DFT results

Cu$_{12}$Zn$_{6}$ZrGe$_{5}$Se$_{24}$ (space group C2); hybrid DFT (HSE06); net magnetic moment 0.00 μB per atom
Ca$_{2}$BiAlO$_{6}$ (space group P2$_{1}$/c); r2SCAN+rVV10; net magnetic moment 0.00 μB per atom
cobalt digermanide (space group Fm$\bar{3}$m); DFT (r2SCAN); net magnetic moment 0.00 μB per atom
KSr$_{7}$Ir$_{4}$Ta$_{4}$O$_{24}$ (space group R3); DFT (r2SCAN) (remark: the magnetic order is undecided); net magnetic moment 0.02 μB per atom
K$_{7}$AsS$_{2}$ (space group P6$_{3}$/mmc); HSE06+D3; net magnetic moment 0.00 μB per atom
Ag$_{2}$In$_{2}$SF$_{6}$ (space group Fd$\bar{3}$m); DFT (r2SCAN); net magnetic moment 0.00 μB per atom
Co$_{16}$Si$_{15}$As (space group R3); DFT (r2SCAN); net magnetic moment 0.09 μB per atom
BeAlF5 (space group P4/n); DFT (r2SCAN); net magnetic moment 0.00 μB per atom
Cu$_{4}$CdFeIn$_{2}$Te$_{8}$ (space group P$\bar{4}$); DFT (r2SCAN) (remark: the magnetic order is undecided); net magnetic moment 0.25 μB per atom
Y3ZnPO3F2 (space group R-3m); DFT (r2SCAN); net magnetic moment 0.00 μB per atom
PbCu12Be5Ge6Se24 (space group C2); DFT (r2SCAN); net magnetic moment 0.00 μB per atom
BiInS3 (space group Pnma); r2SCAN+rVV10; net magnetic moment 0.00 μB per atom
K$_{3}$Sr$_{2}$Ca$_{2}$Bi$_{3}$F$_{20}$ (space group Amm2); DFT (r2SCAN); net magnetic moment 0.00 μB per atom
RhSnF$_{7}$ (space group C222$_{1}$); DFT (r2SCAN); net magnetic moment 0.00 μB per atom
Sr$_{4}$YAlO$_{6}$Cl$_{2}$ (space group Pmma); r2SCAN+rVV10; net magnetic moment 0.00 μB per atom
Hf$_{3}$Zr$_{5}$O$_{15}$ (space group P1); DFT (r2SCAN); net magnetic moment 0.00 μB per atom
cesium pertechnetate (space group Pnma); r2SCAN+rVV10; net magnetic moment 0.00 μB per atom
LiBaBO$_{3}$ (space group P2$_{1}$3); DFT (r2SCAN); net magnetic moment 0.00 μB per atom
Ra$_{2}$MgWO$_{6}$ (space group Fm$\bar{3}$m); DFT (r2SCAN); net magnetic moment 0.00 μB per atom
YB$_{3}$C$_{3}$ (space group Pm$\bar{3}$n); DFT (r2SCAN); net magnetic moment 0.00 μB per atom
HfSn3F12 (space group P-1); DFT (r2SCAN); net magnetic moment 0.00 μB per atom
RhPdBi$_{2}$ (space group P$\bar{3}$m1); r2SCAN+rVV10; net magnetic moment 0.00 μB per atom
Ag15CuNbP15N32 (space group I-4); r2SCANh; net magnetic moment 0.00 μB per atom
sodium tetrathiotantalate (space group P$\bar{4}$2$_{1}$c); DFT (r2SCAN); net magnetic moment 0.00 μB per atom